At the r2SCAN+U level, double perovskite WNiCa2O6 shows a density of 6.05 g/cm³ and a formation energy ΔE_cp relative to the most competing phases of -3 meV atom⁻¹.

At the r2SCAN+rVV10 level, NaK3Se2 (Ibam, No. 72) shows a density of 2.58 g/cm³, a formation energy ΔE_cp relative to the most competing phases of 41 meV atom⁻¹ and a cohesive energy of the solid of 2.81 eV per atom.

According to DFT (r2SCAN), ZnTi4N2 (P63/mmc, No. 194) has a density of 5.30 g/cm³, a formation energy ΔE_cp relative to the most competing phases of 39 meV atom⁻¹, a cohesive energy of the solid of 5.51 eV per atom and a D(E_F) of 0.87 per eV per atom.

At the DFT (r2SCAN) level, ScGd3O6 (Cmc21, No. 36) shows a density of 7.23 g/cm³, a formation energy ΔE_cp relative to the most competing phases of 58 meV atom⁻¹ and a cohesive energy of the solid of 7.02 eV per atom.

According to rev-vdW-DF2, body-centered cubic SF6 has a density of 2.40 g/cm³ and a formation energy ΔE_cp relative to the most competing phases of 6 meV atom⁻¹. Measurements on SF6 (phase not stated) find a density of 2.51 g/cm³ (solid).

According to DFT (r2SCAN), Co4Fe5Ge (R-3m, No. 166) has a density of 8.52 g/cm³, a formation energy ΔE_cp relative to the most competing phases of 8 meV atom⁻¹, a cohesive energy of the solid of 4.79 eV per atom and a D(E_F) of 0.24 per eV per atom.

According to DFT (r2SCAN), Pd2CeSi2 (I4/mmm, No. 139) has a density of 7.66 g/cm³, a formation energy ΔE_cp relative to the most competing phases of -53 meV atom⁻¹, a cohesive energy of the solid of 5.24 eV per atom and a D(E_F) of 0.63 per eV per atom.

At the DFT (r2SCAN) level, InIrY4 (F-43m, No. 216) shows a density of 6.87 g/cm³ and a cohesive energy of the solid of 4.99 eV per atom.

At the r2SCAN+rVV10 level, InSbS3 (Cmc21, No. 36) shows a density of 4.65 g/cm³, a formation energy ΔE_cp relative to the most competing phases of 68 meV atom⁻¹ and a cohesive energy of the solid of 3.40 eV per atom.

According to DFT (r2SCAN), Ni4TiP2 (P42/mnm, No. 136) has a density of 7.09 g/cm³, a formation energy ΔE_cp relative to the most competing phases of 15 meV atom⁻¹, a cohesive energy of the solid of 5.02 eV per atom and a D(E_F) of 0.73 per eV per atom.

At the DFT (r2SCAN) level, TlPd15Th4 (P4/mmm, No. 123) shows a density of 12.54 g/cm³, a formation energy ΔE_cp relative to the most competing phases of 3 meV atom⁻¹, a cohesive energy of the solid of 5.20 eV per atom and a D(E_F) of 0.11 per eV per atom.

According to r2SCAN+rVV10, ZnSrSe2 (P-4m2, No. 115) has a density of 4.22 g/cm³, a formation energy ΔE_cp relative to the most competing phases of 327 meV atom⁻¹ and a cohesive energy of the solid of 3.54 eV per atom.

According to r2SCAN+rVV10, K2MgTe2 (Ibam) has a density of 3.22 g/cm³, a formation energy ΔE_cp relative to the most competing phases of -24 meV atom⁻¹ and a cohesive energy of the solid of 2.97 eV per atom.

At the r2SCAN+U level, MnCs2F4 (I4/mmm, No. 139) shows a density of 4.76 g/cm³ and a formation energy ΔE_cp relative to the most competing phases of -14 meV atom⁻¹.

At the DFT (r2SCAN) level, Ta2CrRe (Fm-3m) (no spin) shows a density of 16.07 g/cm³, a cohesive energy of the solid of 6.97 eV per atom and a D(E_F) of 0.534 per eV per atom.

According to DFT (r2SCAN), Ga6Cu6Pu (Immm, No. 71) has a density of 9.23 g/cm³, a formation energy ΔE_cp relative to the most competing phases of -6 meV atom⁻¹, a cohesive energy of the solid of 3.61 eV per atom and a D(E_F) of 0.33 per eV per atom.